Calculated properties

r²SCAN+rVV10 predicts that LiCaBi in Pnma (at 300 K) has a median mean free path of heat-carrying phonons of 48 nm, a median v$_{g}$ of heat-carrying phonons of 1.8 km s⁻¹ and a median τ of heat-carrying phonons of 25 ps.

r²SCAN and r²SCAN+rVV10 gives Cs$_{4}$SnO$_{4}$ in P2$_{1}$/c a total (electronic + ionic) dielectric constant of 9.9.

DFT-HSE06 predicts that platinum(IV) sulfide (PtS$_{2}$) in R$\bar{3}$m has a high-frequency dielectric constant of 11.5, an optical refractive index of 3.39, a birefringence of 1.233, a sub-gap reflectivity R of 0.296 and an electronic dipole polarizability of 10.7 Å³ per formula unit.

DFT-r2SCAN gives BaTe$_{2}$O$_{6}$ in Cmcm a Fröhlich polaron constant α of conduction electrons of 3.96, an electron polaron binding energy E$_{p}$ of 194 meV, a polaron effective mass m*$_{p}$ (electron) of 2.9 m_0, a Fröhlich electron-phonon coupling parameter for holes of 7.36 and a mean LO phonon frequency ω$_{LO}$ of 47 meV.

r²SCAN+rVV10 predicts that CdAlSbTe in R3m has an average self-force constant of Cd of 83 N/m, an average self-force constant of Al of 124 N/m, an average self-force constant of Sb of 136 N/m and an average self-force constant of Te of 117 N/m.

r²SCAN+U gives Sr$_{2}$YbMoO$_{6}$ in P2$_{1}$/c a magnetization M of 0.00 μB per atom.

r²SCAN+rVV10 and r²SCAN gives MgGa$_{2}$Te$_{2}$Se$_{2}$ in C2 an elastic stiffness constant C$_{44}$ of 29.7 GPa, an elastic stiffness constant C$_{55}$ of 14.9 GPa, an elastic stiffness constant C$_{66}$ of 27.7 GPa, an elastic stiffness constant C$_{15}$ of -2.0 GPa, an elastic stiffness constant C$_{25}$ of -0.4 GPa and an elastic stiffness constant C$_{35}$ of 1.5 GPa.

r²SCAN+U+rVV10 predicts that Ni(NO3)2·2H2O in P21/c has a distance between the nearest hydrogen and oxygen atoms of 0.97 Å, a distance between the nearest nitrogen and oxygen atoms of 1.22 Å and a distance between the nearest nickel and oxygen atoms of 2.02 Å.